1. non-crystalline HfO2 with 6.7 surface OH groups per square nanometer, reaction O-H* + Hf(NO3)4 → O-Hf(NO3)3* + HNO3 at a full inhibitor layer of aniline (bound by aniline + OH* → C6H6N* + H2O; 4.2 per nm²), supercell area 1.19 nm², p_gas = 10 Pa: transition-state theory on optB88-vdW//r2SCAN+rVV10 (remark: not checked against measurements; a surface atom is drawn up, over an unknown barrier; from a constrained structure, not a true saddle; one patch of a glass that a learned potential made; the top may be a constrained point on the way into the layer; with estimated vibrations) log10(k/s⁻¹) from the adsorbed state at 250 °C -8.9
2. non-crystalline TiO2 with 4.1 surface OH groups per square nanometer, reaction O-H* + Mo(C6H6)2 → O-Mo(C6H6)(C6H6·H)*, supercell area 1.46 nm², p_gas = 10 Pa: transition-state theory on HSE06-D3(BJ)//r2SCAN+rVV10 (remark: r2SCAN+rVV10 missed its lab check on sticking probabilities; a lower path may exist; an electron probably moves on adsorption; one patch of a glass that a learned potential made; the adsorbed molecule is an ion; the path was followed in a higher electronic state; with estimated vibrations) log10(k/s⁻¹) from the adsorbed state at 250 °C -1.0
3. bare TiN(100) slab, reaction [C7H5O2]* + Ru(tmm)(CO)3 → [C7H5O2]Ru(tmm)(CO)2* + CO (Ru(tmm)(CO)3 = tricarbonyl(trimethylenemethane)ruthenium) at a full inhibitor layer of benzoic acid (bound by PhCOOH → C7H5O2* + ½ H2; 5.6 per nm²), less one molecule per cell,, supercell area 1.78 nm², p_gas = 10 Pa: transition-state theory on rev-vdW-DF2//r2SCAN+rVV10 (remark: not checked against measurements; from a constrained structure, not a true saddle; with estimated vibrations) log10(k/s⁻¹) from the adsorbed state at 250 °C -59.6
4. W (110), bare, reaction C2H5S* + H2 → EtSH + H* at a full inhibitor layer of ethanethiol (bound by EtSH → C2H5S* + ½ H2; 6.1 per nm²), supercell area 1.48 nm², p_gas = 10 Pa: transition-state theory on rev-vdW-DF2//r2SCAN+rVV10 (remark: r2SCAN+rVV10 missed its lab check on layers' densities and losses; a higher saddle may lie on the way; an unconfirmed saddle; the saddle covers only an earlier part of the step) log10(k/s⁻¹) from the adsorbed state at 250 °C 1.4, log10 γ (γ = reaction probability per collision) at 250 °C -12.7
5. bare Cu(111), reaction CoCp(CO)2 → Co(C5H5)(CO)* + CO* (CoCp(CO)2 = dicarbonyl(cyclopentadienyl)cobalt) at a full inhibitor layer of aniline (bound by aniline → C6H6N* + ½ H2; 5.4 per nm²), 1.48 nm² cell, gas at 10 Pa: transition-state theory on rev-vdW-DF2//r2SCAN+rVV10 (remark: not checked against measurements; a surface atom is drawn up, over an unknown barrier; from a constrained structure, not a true saddle; with estimated vibrations) log10(k/s⁻¹) from the adsorbed state at 250 °C -18.0
6. bare amorphous Al2O3, reaction Ru(tmm)(CO)3 → RuC7H6O3* (in which its C bonds to the surface's O; Ru(tmm)(CO)3 = tricarbonyl(trimethylenemethane)ruthenium), 1.11 nm² cell, gas at 10 Pa: transition-state theory on optB88-vdW//r2SCAN+rVV10 (remark: r2SCAN+rVV10 missed its lab check on sticking probabilities; one patch of a glass that a learned potential made; the adsorbed molecule has a nearly broken bond; with estimated vibrations) log10(k/s⁻¹) from the adsorbed state at 250 °C 5.4
7. silicon (100)-(2×1) surface in which every dimer carries one NH2 group and one hydrogen atom (NH2 always on the same side of the row), reaction Mo(CO)6 → MoC6O6(NH2)* (in which the surface's Si-N bond parts, with what it took from the surface in brackets), supercell area 1.18 nm², p_gas = 10 Pa: transition-state theory on optB88-vdW//r2SCAN+rVV10 (remark: r2SCAN+rVV10 missed its lab check on sticking probabilities; with estimated vibrations) log10(k/s⁻¹) from the adsorbed state at 250 °C -0.6
8. amorphous WO3 with 4.1 OH per nm² (a model of tungsten's native oxide), reaction O-H* + Mo(PhEt)2 → O-Mo(PhEt)(PhEt·H)* (Mo(PhEt)2 = bis(ethylbenzene)molybdenum), 1.46 nm² cell, gas at 10 Pa: transition-state theory on rev-vdW-DF2//r2SCAN+rVV10 (remark: this method missed its lab check on sticking probabilities; a lower path may exist; a spin crossing wasn't calculated; an electron probably moves on adsorption; one patch of a glass that a learned potential made; the adsorbed molecule is an ion; the path was followed in a higher electronic state; with estimated vibrations) log10(k/s⁻¹) from the adsorbed state at 250 °C 0.3
9. wurtzite-type CoO(0001) surface with a bridging OH coverage of 5.7 nm⁻² (model of the native oxide of Co), reaction [C4H9O3P]* + HfCl4 → Cl* + [C4H9O3P]HfCl3* at a full inhibitor layer of butylphosphonic acid (bound by BuPO3H2 → PC4H10O3* + H*; 2.8 per nm²), less one molecule per cell,, supercell area 1.40 nm², p_gas = 10 Pa: transition-state theory on optB88-vdW//r2SCAN+rVV10 (remark: not checked against measurements; from a constrained structure, not a true saddle; this method nearly closes the oxide's gap; with estimated vibrations) log10(k/s⁻¹) from the adsorbed state at 250 °C 2.4
10. GaN(0001), with OH on three in four of the top Ga atoms and H2O on the rest, reaction MoF6 → MoF5* + F*, 1.05 nm² cell, gas at 10 Pa: transition-state theory on ωB97M-V//r2SCAN+rVV10 (remark: r2SCAN+rVV10 missed its lab check on sticking probabilities; includes a surface proton's move; other bonds change too; the polar slab has an unscreened field; the saddle may be that of another motion; the slab has a lower form; with estimated vibrations) log10(k/s⁻¹) from the adsorbed state at 250 °C 1.1
11. Ru(0001) surface covered by a quarter monolayer of oxygen on hcp sites in a (2×2) pattern, reaction Ru(EtCp)2 → C14H17Ru* + H* (by C-H scission, with the H going to the surface's O; Ru(EtCp)2 = bis(ethylcyclopentadienyl)ruthenium) at a full inhibitor layer of butanethiol (bound by BuSH → C4H9S* + ½ H2; 5.7 per nm²), less one molecule per cell,, supercell area 1.76 nm², p_gas = 10 Pa: transition-state theory on optB88-vdW//r2SCAN+rVV10 (remark: not checked against measurements; from a constrained structure, not a true saddle; the inhibitors move aside, over an unknown barrier; the reference layer relaxed to a lower form; with estimated vibrations) log10(k/s⁻¹) from the adsorbed state at 250 °C -20.9
12. amorphous SiO2 with 4.1 OH per nm², reaction O-[C3H9Si]* + Ru(EtCp)(NC4H4) → O-Ru(NC4H4)* + [C3H9Si]EtCp (Ru(EtCp)(NC4H4) = (ethylcyclopentadienyl)(pyrrolyl)ruthenium) at a full inhibitor layer of (dimethylamino)trimethylsilane (bound by SiMe3(NMe2) + H* → SiC3H9* + C2H7N; 2.8 per nm²), less one molecule per cell,, 1.45 nm² cell, gas at 10 Pa: transition-state theory on HSE06-D3(BJ)//r2SCAN+rVV10 (remark: not checked against measurements; a higher saddle may lie on the way; from a constrained structure, not a true saddle; one patch of a glass that a learned potential made; the slab has a lower form; with estimated vibrations) log10(k/s⁻¹) from the adsorbed state at 250 °C -27.9
13. amorphous MoO3 with 4.1 OH per nm² (a model of molybdenum's native oxide), carrying the product of O-H* + Ru(EtCp)(NC4H4) → O-Ru(EtCp)* + pyrrole, reaction Ru(EtCp)* + H2 → RuH* + EtCpH, 1.46 nm² cell, gas at 10 Pa: transition-state theory on HSE06-D3(BJ)//r2SCAN+rVV10 (remark: not checked against measurements; from a constrained structure, not a true saddle; one patch of a glass that a learned potential made; the precursor's own reaction is doubtful; with estimated vibrations) log10(k/s⁻¹) from the adsorbed state at 250 °C 6.4
14. hydroxylated (-111) surface of monoclinic ZrO2, with 4.5 bridging OH groups per nm², reaction Ru(acac)3 → Ru(acac)2* + acac* (Ru(acac)3 = tris(acetylacetonato)ruthenium), supercell area 1.33 nm², p_gas = 10 Pa: transition-state theory on HSE06-D3(BJ)//r2SCAN+rVV10 (remark: r2SCAN+rVV10 missed its lab check on sticking probabilities; a lower, reacted state exists; with estimated vibrations) log10(k/s⁻¹) from the adsorbed state at 250 °C 2.3
15. Mo (110), bare, reaction [C4H9S]* + Ta(NtBu)(NMe2)3 → NMe2* + [C4H9S]Ta(NtBu)(NMe2)2 (Ta(NtBu)(NMe2)3 = (tert-butylimido)tris(dimethylamido)tantalum) at a full inhibitor layer of butanethiol (bound by BuSH → C4H9S* + ½ H2; 5.9 per nm²), supercell area 1.54 nm², p_gas = 10 Pa: transition-state theory on optB88-vdW//r2SCAN+rVV10 (remark: not checked against measurements; a surface atom is drawn up, over an unknown barrier; an inhibitor lifts off the surface, over an unknown barrier; from a constrained structure, not a true saddle; with estimated vibrations) log10(k/s⁻¹) from the adsorbed state at 250 °C -71.6
16. Cl-terminated Si0.5Ge0.5(100)-(2×1) (one Cl per dimer atom), reaction SiH3Cl → SiH3* + Cl* (opening one of the surface's Si-Ge bonds), supercell area 1.22 nm², p_gas = 10 Pa: transition-state theory on optB88-vdW//r2SCAN+rVV10 (remark: r2SCAN+rVV10 missed its lab check on sticking probabilities; a lower path may exist; one random arrangement of the alloy; with estimated vibrations) log10(k/s⁻¹) from the adsorbed state at 250 °C -10.8